DFT results

[r2SCAN] interfacial W in the Ru(0001)/Ti(0001) coincidence cell, area per solute 1.01 nm², surface cell ratio 16:13, relative rotation 13.9°, residual Ti strain 2.2% / 2.2% (remark: not checked against measurements; an idealized interface, with no sites tried inside the Ti): impurity segregation energy from substitutional solution in bulk ruthenium, energetically most favourable site (negative if bound) = -0.12 eV
[HSE06 on r2SCAN geometries] a-InGaZnO₄ (low density, 4.75 g/cc), Ga atom (bonded to 4 O at 1.80 to 1.91 Å), defect-free, melt-quenched sample 2 (remark: such values missed their lab check; a learned potential made the glass): ⁷¹Ga quadrupolar coupling constant C_Q = -20.9 MHz
[RPBE//rev-vdW-DF2] the reaction C2H5* → C2H4* + H* on Si-terminated hexagonal MoSi2(10-11) (remark: not checked against measurements): ΔE_rxn (species adsorbed separately) = 0.01 eV
[PBEsol on r2SCAN geometries] AlSb (F4̄3m, #216), intrinsic stacking fault (ISF) on (111), εxx = εyy = +2%, with x and y in the plane: electron potential energy discontinuity at the fault, positive if higher on the cation-face side = 0.016 eV
[r2SCAN] amorphous mixed oxide of indium, gallium and zinc in the atomic proportions 3:1:2, Ga atom (bonded to 4 O; 3.67 Å from the defect) at interstitial H (charge +1; as a hydroxyl; nearest metals Zn at 2.5 Å, In at 2.5 Å, Zn at 2.7 Å, In at 2.8 Å and Ga at 3.5 Å) (remark: not checked against measurements; a learned potential made the glass; includes a lasting rearrangement of the glass; without the cell's charged background, about 0.2 eV higher per unit of positive charge; with the core hole its sign may differ): ΔEB(Ga 1s, initial state) with respect to the pristine-film Ga average = 0.22 eV, initial-state Ga 1s core-level binding energy shift relative to the same atom in the defect-free structure = 0.23 eV
[transition-state theory on optB88-vdW//r2SCAN+rVV10] bare Cu(100), reaction BuSH → SBu* + H* (by S-H scission; BuSH = butanethiol), 1.01 nm² cell, gas at 10 Pa (remark: r2SCAN+rVV10 missed its lab check on sticking probabilities; assumes that the H is carried off): log10 of the net turnover frequency in s⁻¹ at 150 °C, neglecting competing reactions = 4.4, log10 of the net turnover frequency in s⁻¹ at 250 °C, neglecting competing reactions = 4.4, log10 of the net turnover frequency in s⁻¹ at 350 °C, neglecting competing reactions = 4.3, log10 of the net turnover frequency in s⁻¹ at 450 °C, neglecting competing reactions = 4.1
[a collision-limit estimate on r2SCAN-D4//PBE0-D3(BJ)] gas-phase reaction [BeMe2]2 → 2 BeMe2 (remark: not checked against measurements): log10 of the upper limit to the high-pressure-limit rate constant (s⁻¹) at 200 °C = 9.0, log10 of the upper limit to the high-pressure-limit rate constant (s⁻¹) at 300 °C = 10.5, log10 of the upper limit to the high-pressure-limit rate constant (s⁻¹) at 400 °C = 11.5
[transition-state theory on rev-vdW-DF2//r2SCAN+rVV10] bare Mo(110), reaction MoO2Cl2 → MoO2Cl* + Cl* at a full inhibitor layer of butylamine (bound by BuNH2 → C4H10N* + ½ H2; 5.9 per nm²), less one molecule per cell,, 1.54 nm² cell, gas at 10 Pa (remark: not checked against measurements; from a constrained structure, not a true saddle; the adsorbed precursor is ionized, so this holds only at about one per cell; the inhibitors move aside, over an unknown barrier; the rate leaves out the wait in a deeper state, so may be far too fast; the top may be a constrained point on the way into the layer; with estimated vibrations): log10(k/s⁻¹) from the adsorbed state at 400 °C = 1.6
[r2SCAN ΔSCF] amorphous mixed oxide of indium, gallium and zinc in the atomic proportions 1:1:4, Ga atom (with a share of the trapped electrons; neighbours O at 1.84, 1.92 and 1.95 Å; nearest metal Zn at 2.35 Å; 2.82 Å from the defect) at interstitial H (charge -1; as a hydroxyl; nearest metals Zn at 2.3 Å, In at 2.6 Å, Ga at 2.7 Å, In at 2.8 Å and Ga at 2.8 Å) (remark: not checked against measurements; a learned potential made the glass; it may ionize in a larger cell; metals trap two of the electrons, and in HSE06 such forms are almost never as stable as charge +1; without the cell's charged background, about 0.2 eV higher per unit of positive charge): Ga 2p core-level binding energy shift relative to the Ga average in the defect-free film = -0.56 eV
[transition-state theory on rev-vdW-DF2//r2SCAN+rVV10] clean (0001) surface of ruthenium, reaction [C2H5O]* + Ru(PhEt)(Et-chd) → [C2H5O]Ru(PhEt)* + Et-chd (Ru(PhEt)(Et-chd) = (1-ethyl-1,4-cyclohexadiene)(ethylbenzene)ruthenium) at a full inhibitor layer of ethanol (bound by EtOH → C2H5O* + ½ H2; 5.7 per nm²), at a gas pressure of 10 Pa, in a 1.57 nm² simulation cell (remark: not checked against measurements; from a constrained structure, not a true saddle; the products lie above the transition state; with estimated vibrations): Ea(from adsorbed state, 250 °C) in the Arrhenius rate law = 2.36 eV, log10(k/s⁻¹) from the adsorbed state at 250 °C = -7.8, log10 of the reactive sticking probability at 250 °C = -31.0
[transition-state theory on optB88-vdW//r2SCAN+rVV10] TiN (100), bare, reaction MoO2Cl2 → MoO2Cl* + Cl* at a full inhibitor layer of butylphosphonic acid (bound by BuPO3H2 → PC4H10O3* + ½ H2; 5.6 per nm²), at a gas pressure of 10 Pa, in a 1.78 nm² simulation cell (remark: not checked against measurements; from a constrained structure, not a true saddle; its electronic state is in doubt; the final products' energy is unknown; with estimated vibrations): log10 of the net turnover frequency in s⁻¹ at 250 °C, neglecting competing reactions = -59.0, log10 of the net turnover frequency in s⁻¹ at 400 °C, neglecting competing reactions = -46.3, log10 of the net turnover frequency in s⁻¹ at 550 °C, neglecting competing reactions = -38.2
[r2SCAN] an O vacancy near the interface of SiO2 on Si(001), 3.1 Å into the amorphous SiO2 from interface 2, at a site bonded to 2 Si, Fermi level at the VBM of Si, against O2 molecules (remark: one site in one model; probably a metastable form; the defect moves or rebonds away from this site; not converged with the cell's size; not checked against measurements): defect formation energy in charge state +2 = 7.68 eV
[ωB97M-V/SMD//B3LYP-D4 with 12 explicit outer waters and a learned potential's vibrations] aqueous conversion of [Hf(C6H6O7)(H2O)5]²⁺ (square antiprismatic, singlet, ligand bound by 1 alcohol OH and 2 carboxyl O, protonated at carboxyl O and coordinated alcohol O) to [Hf(C6H6O7)(H2O)5]²⁺ (square antiprismatic, singlet, ligand bound by 1 alcohol O and 2 carboxyl O, protonated at carboxyl O ×2), ligand, in any protonation state: citrate (remark: not checked against measurements; unsure by about 10 kJ/mol): standard free energy change ΔG° at 25 °C = 13.0 kJ/mol
[transition-state theory on rev-vdW-DF2//r2SCAN+rVV10] amorphous TiO2 with 4.1 OH per nm², carrying the product of Ru(dmbd)(CO)3 → Ru(dmbd)(CO)2* + CO, reaction Ru(dmbd)(CO)2* + H2 → Ru(dmbd)(CO)2(H2) (which leaves the surface), 1.46 nm² cell, gas at 10 Pa (remark: not checked against measurements; one patch of a glass that a learned potential made): log10 of the net turnover frequency in s⁻¹ at 150 °C, neglecting competing reactions = -1.5, log10 of the net turnover frequency in s⁻¹ at 250 °C, neglecting competing reactions = -0.4, log10 of the net turnover frequency in s⁻¹ at 350 °C, neglecting competing reactions = 0.3, log10 of the net turnover frequency in s⁻¹ at 450 °C, neglecting competing reactions = 0.9
[BEEF-vdW on rev-vdW-DF2 geometries] bare Cu2O(111), ordered monolayer of the thiol C6H6S (R-SH → RS* + H*, R = phenyl, H* on a surface anion) (remark: not checked against measurements; a non-stoichiometric surface may be more stable; a small difference, which magnifies errors; at one density or more, the molecules pull a cation off the surface, and may etch it; at one density or more, includes a rearrangement of the surface): ΔE per added molecule (3.23 → 4.84 molecules/nm², ΔE < 0 favorable) = -1.0 eV
[RPBE//rev-vdW-DF2] an adlayer of CO on Rh(211), 1.07 nm² cell (remark: a forced packing, past saturation): ΔE_ads per adsorbate (mean, 16.9 nm^-2, negative = exothermic) = -0.57 eV
[r2SCAN+rVV10] atomic In on single-layer graphene (isolated adatom): shortest interatomic distance to C at the equilibrium adsorption site (lowest in energy) = 2.78 Å, elevation above the unadsorbed surface's outermost atom at the energetically lowest site = 2.39 Å, Bader charge q in the most favorable site = 0.69 e, abs(ms) of the adatom from Hirshfeld partitioning, lowest-energy adsorption site = 0.00 μ_B
[scalar-relativistic PBE0] isolated system of one neutral thallium atom and one neutral lead atom, state: lowest found, energy reference: free atoms (remark: not checked against measurements; lacks spin-orbit coupling, which matters here): potential energy of interaction with the atoms 2 Å apart = 5.077 eV, potential energy of interaction with the atoms 2.2 Å apart = 1.321 eV, potential energy of interaction with the atoms 2.4 Å apart = -0.635 eV, potential energy of interaction with the atoms 2.6 Å apart = -1.501 eV
[ωB97M(2)//PBE0-D3(BJ)] the gas-phase reaction SiH4 + H2O → SiH3(OH) + H2 (remark: not checked against measurements; the barrier from the reactants' complex may be much higher): single-step enthalpy of the transition state relative to separated reactants at 298 K = 161.3 kJ/mol
[PBEsol] 3-atom Bi cluster on clean W₂N(001) in the tetragonal β-Mo₂N structure type, adsorption only, no surface reaction (remark: the same calculation in r2SCAN+rVV10 missed its lab check; the surface is metastable, as it has a lower form): energy of the heaped or upright form less the flat-lying form = 3.50 eV
[ωB97M-V//r2SCAN+rVV10] amorphous HfO₂ surface with an OH density of 6.7 nm⁻², full inhibitor layer of 3-hexyne (bound by hexyne + H* → C6H11*), surface cell area 1.19 nm², 2.5 molecules nm⁻² (remark: r2SCAN+rVV10 missed its lab check on layers' densities and losses; one patch of a glass that a learned potential made; this layer may not form): average energy change of the reaction per molecule = -1.74 eV, reaction energy of putting back the most weakly held molecule = -1.69 eV
[ωB97M-V//ωB97X-D3(BJ)] gaseous Ru(CO)5, name: pentacarbonylruthenium: Ru 4d character of the orbital vacated on vertical ionization = 50 %, C 2p character of the orbital vacated on vertical ionization = 21 %, O 2p character of the orbital vacated on vertical ionization = 16 %, C 2s character of the orbital vacated on vertical ionization = 9 %, rms radius of the orbital vacated by ionization without geometry relaxation = 1.8 Å
[ωB97X-D3(BJ)] reaction HfCl₄(g) + SiH₂Cl₂(g) → Hf(SiHCl₂)Cl₃(g) + HCl(g): Hf–Cl bond distance (reacting bond, first reactant) = 2.31 Å, Mayer bond order of the reacting Hf-Cl bond in the first reactant = 1.17, Hirshfeld partial charge on the Hf atom of the first reactant = 0.66 e, length of the reacting H–Si bond in the second reactant = 1.47 Å, MBO(H–Si) for the reacting bond in the second reactant = 0.94
[PBE0-D4//rev-vdW-DF2] solid Zr(mmp)2(OtBu)2, molecular crystal, space group P212121, 4 formula units per primitive cell, an ordered model of a disordered crystal (remark: the same calculation in rev-vdW-DF2 missed its lab check on differences between like compounds): sublimation energy excluding zero-point and thermal contributions = 108.8 kJ/mol, heat of sublimation at 298 K (approximated as static energy − 2RT) = 103.8 kJ/mol, D4 dispersion contribution to the static sublimation energy = 123.7 kJ/mol
[DD-PBE0] N_O in amorphous In-Ga-Zn-O (In:Ga:Zn = 1:4:1), O site, first coordination shell in the undefected structure: 3 Ga at 1.80, 1.81, 2.03 Å (remark: a learned potential made the glass; not checked against measurements, and a related check on crystals missed; a single hole may be bound too weakly; one site in one model; includes a lasting rearrangement of the glass): effective correlation energy U = 0.13 eV
[r2SCAN+rVV10//rev-vdW-DF2] c-CH₂CH₂CH₂CH₂CH₂/Ir(211) (remark: the same calculation in rev-vdW-DF2 missed its lab check on binding energies): adsorption free energy in the harmonic approximation at 200 °C and 10 Pa = 0.19 eV, adsorption free energy in the harmonic approximation at 300 °C and 10 Pa = 0.43 eV, adsorption free energy in the harmonic approximation at 400 °C and 10 Pa = 0.67 eV
[PBE0-D3(BJ)//ωB97X-D3(BJ)] the gas-phase reaction HfCp2Cl2 + SiH(OSiH3)3 → Hf(Si(OSiH3)3)Cp2Cl + HCl, second reactant: a molecular model of a hydride; surface modeled: silica (remark: not checked against measurements): enthalpy of activation at 298 K (singlet pathway, from separated reactants) = 175.5 kJ/mol
[transition-state theory on optB88-vdW//r2SCAN+rVV10] amorphous Al₂O₃ surface with an OH density of 7.2 nm⁻², reaction O-H* + Ru(EtCp)2 → O-Ru(EtCp)* + EtCpH (Ru(EtCp)2 = bis(ethylcyclopentadienyl)ruthenium) at a full inhibitor layer of butylphosphonic acid (bound by BuPO3H2 + OH* → PC4H10O3* + H2O; 5.4 per nm²), at a gas pressure of 10 Pa, in a 1.11 nm² simulation cell (remark: not checked against measurements; from a constrained structure, not a true saddle; one patch of a glass that a learned potential made; the reference layer relaxed to a lower form; the slab has a lower form; with estimated vibrations): log10(k/s⁻¹) from the adsorbed state at 250 °C = -109.1
[RPBE on rescaled rev-vdW-DF2 geometries] one sulfur atom incorporated in delta-phase Ni₂Si at the silicon lattice site 3.5 Å below the (100) surface terminated by nickel, crystal axes b, a, c in order of increasing length (remark: the same calculation in rev-vdW-DF2 missed its lab check on pure metals; the clean slab may be magnetic): energy to replace one silicon atom with sulfur, using gaseous H₂S minus H₂ as the source and solid silicon as the sink = 2.05 eV
[PBEsol] polar orthorhombic (Pca21) ZrO2 with Be on 3.12% of the cation sites and compensating vacancies on 1.56% of the O sites, stress-free, one quasi-random Zr31BeO63 cell, single domain, axis 1 the long one and 3 along the polarization as counted from fluorite (remark: not checked against measurements): d33,f (clamped film, along c) = -12.20 pm/V
[r2SCAN with semicore states] amorphous mixed oxide of indium, gallium and zinc in the atomic proportions 1:3:2, In atom (bonded to 6 O at 2.11 to 2.41 Å), defect-free, melt-quenched sample 5 (remark: such values missed their lab check, which had only other elements; a learned potential made the glass): C_Q (e²qQ/h) of ¹¹⁵In = 236 MHz
[r2SCAN+rVV10] amorphous AlF3, ligand transfer F* + SiCl2(CH3)2 → Cl* + SiFCl(CH3)2, which hands Cl to a top Al atom (originally bonded to 5 F), 1.39 nm² cell (remark: one site of one small amorphous model): Bader charge of the reacting Al at the TS = 2.63 e, Bader charge of the reacting F at the TS = -0.90 e, Bader charge of the reacting Si at the TS = 2.94 e, Bader charge of the reacting Cl at the TS = -0.76 e